Task: estimate the PBEsol result for Cu1 Mg1 P1 [F-43m].
Answer: incompressibility 88 GPa

Q: What does PET-OMat-S (machine-learned potential) give for Hf1 Ni6 Ti1 [P-6m2]?
A: The incompressibility is 190 GPa.

Task: estimate the PBEsol result for Hg1 Se3 Te1 Zn3 [P3m1].
Answer: incompressibility 55 GPa

Q: What does PET-OMat-S (machine-learned potential) give for Ag1 Ti2 Zn1 [I4/mmm]?
A: The incompressibility is 98 GPa.

Task: estimate the PBEsol result for La2TiInO6 [R-3].
Answer: incompressibility 159 GPa

Q: What does PBEsol give for CaFeOTe [P21/m]?
A: The incompressibility is 56 GPa.

Task: estimate the PBEsol result for Ge1 In1 Sn4 Te6 [C2/m].
Answer: incompressibility 48 GPa

Q: What does PET-OMat-S (machine-learned potential) give for LaYRu2Si2 [P4mm]?
A: The incompressibility is 73 GPa.

Q: What does WC give for Al2 Ga1 N4 Sc1 [P-42m]?
A: The incompressibility is 184 GPa.

Task: estimate the PET-OMAD-S (machine-learned potential) result for Ba2AgCuS4 [P4/mmm].
Answer: incompressibility 55 GPa

Task: estimate the PBEsol result for Hf1 Ta2 W3 [Amm2].
Answer: incompressibility 231 GPa

Task: estimate the PBEsol result for Hg1 Li4 N2 [R-3m].
Answer: incompressibility 67 GPa

Q: What does PBEsol give for Cd1 Cl6 Ir1 Rb1 [P312]?
A: The incompressibility is 18 GPa.

Task: estimate the MACE-MPA-0 (machine-learned potential) result for Cs1 S1 Se2 V1 [P-1].
Answer: incompressibility 12 GPa

Q: What does GAM give for In2PAs [P21/m]?
A: The incompressibility is 39 GPa.

Q: What does HSEsol give for BaAl2H2 [P-3m1]?
A: The incompressibility is 45 GPa.

Task: estimate the MACE-MPA-0 (machine-learned potential) result for Al1 C1 Ga1 N1 Y6 [F-43m].
Answer: incompressibility 87 GPa

Q: What does rVV10 give for Hf1 Se2 Te2 V1 [P-3m1]?
A: The incompressibility is 38 GPa.

Q: What does PBEsol give for Ga1 Li1 Si1 [P6<sub>3</sub>/mmc]?
A: The incompressibility is 47 GPa.

Task: estimate the PBEsol result for CsK2Br3 [P-3m1].
Answer: incompressibility 14 GPa

Task: estimate the PBEsol result for Al2 Fe1 Si1 [P6<sub>3</sub>/mmc].
Answer: incompressibility 156 GPa

Q: What does PBEsol give for Ag2 Al1 La2 [Immm]?
A: The incompressibility is 67 GPa.

Q: What does HSE06 give for NiRhCu8 [P2/m]?
A: The incompressibility is 150 GPa.

Task: estimate the HSE06 result for OsPd5 [Cmmm].
Answer: incompressibility 210 GPa

Q: What does PET-OMat-S (machine-learned potential) give for Pt5 V3 [Amm2]?
A: The incompressibility is 224 GPa.

Q: What does PBEsol give for Pd10ZnHg [C2/m]?
A: The incompressibility is 188 GPa.

Q: What does PET-OMat-S (machine-learned potential) give for Ti2Pt3 [I4/mmm]?
A: The incompressibility is 185 GPa.

Task: estimate the PET-OMat-S+D3(BJ) (machine-learned potential) result for Cd4 Se5 Zn1 [I-4m2].
Answer: incompressibility 52 GPa

Q: What does PBEsol give for Cu1 Ni1 Sc1 Sn1 [F-43m]?
A: The incompressibility is 130 GPa.

Q: What does MACE-MPA-0 (machine-learned potential) give for Hg1 Mg1 O2 [R-3m]?
A: The incompressibility is 87 GPa.

Q: What does PET-OMat-S (machine-learned potential) give for Cd1 S1 Se4 Zn4 [I-4m2]?
A: The incompressibility is 55 GPa.

Task: estimate the PET-OMAD-S (machine-learned potential) result for Mg1 Pb3 Sn2 Te6 [C2/m].
Answer: incompressibility 44 GPa